Simulation summary

α-cristobalite SiO2(101) with single silanols (one OH per surface Si) at 4.9 per nm², reaction Mg-O-H* + Hf(NMe2)4 → Mg-O-Hf(NMe2)3* + HNMe2 (next cycle's ligand exchange; following O-H* + MgCp2 → O-Mg(C5H5)* + CpH and then O-Mg(C5H5)* + H2O → O-Mg(OH)* + CpH; the grafted Mg is bonded to two O and one OH of the surface), 1.63 nm² cell | rev-vdW-DF2//r2SCAN+rVV10 (remark: not checked against measurements; other bonds change too; the reference surface relaxed to a lower form) | pre-reaction adsorption energy, negative when bound -1.54 eV
H-covered Si(110), reaction SiH4(g) + H* → SiH3* + H2(g) (exchange with a surface group; the molecule's Si atom gives one of its own H atoms to the leaving group, and takes the surface's) at a surface Si atom, 1.25 nm² cell | ωB97M-V//r2SCAN+rVV10 with a CCSD(T) cluster correction (remark: not checked against measurements) | pre-reaction adsorption energy, negative when bound -0.17 eV | energy of the separated products relative to the separated reactants -0.05 eV | ΔE_rxn from the separated reactants to the adsorbed products, prior to desorption -0.07 eV | desorption energy of the gaseous product 0.02 eV